Simulation summary

cadmium mercury zinc sulfide (CdHgZn2S4) [P-42m, tetragonal]
functional: PET-OMAD-S (machine-learned potential)
cell volume per atom: 21.9 A^3/atom